According to HSE06, RaWOS3 in P1 has a calculated least direct gap of 2.98 eV.
At the r²SCAN level, Co$_2$ThGeSi in I4mm, tetragonal shows a largest atomic moment of 0.91 μB, a magnetisation of 0.23 T, a size of the spin polarisation at Fermi level of 1 % and a lead of parallel spins over the best other order of 8 meV per magnetic atom.
According to r2SCAN+rVV10, KH4F5 in P4/nbm has a volume of 11.9 Å³ per atom.
At the r²SCAN level, Ir$_2$SrGe$_2$ in I4/mmm, tetragonal shows a volume of 19.0 Å³ per atom.
At the r2SCAN+U level, AcCoO3 in Pm-3m shows an energy of formation of -2.54 eV per atom.
According to r²SCAN, Pd$_3$Te$_2$ (110) in Cmcm, orthorhombic has a work function of 4.82 eV.
According to r²SCAN, Pt$_2$BaLi$_2$ in I4/mmm, tetragonal has a volume of 20.8 Å³ per atom.
At the BEEF-vdW level, Lu2ScO3Cl3 in C2/m shows a net moment of 0.00 μB per atom.
According to PBEsol, Si: silicon with 3 B, 1 N and 1 H added, and 3 Si removed, in charge state −2, structure 0d403f has an energy from the start of 1.02 eV.
At the r²SCAN level, the (101) surface of TmNi2P2 in Pnma shows an adsorption energy of whole CH4 in r2SCAN of -0.30 eV.
At the r²SCAN level, InMg$_2$ (310) in Cmcm, orthorhombic shows a work function of 3.88 eV.
At the HSE06 defect energies with mass action level, WS2, doped with 10^20.65 cm⁻³ Ta, grown at 1100 °C with anion share 0.8 shows a log10 of the holes per cm³ of 20.65 and a supersaturation of -0.0743 eV.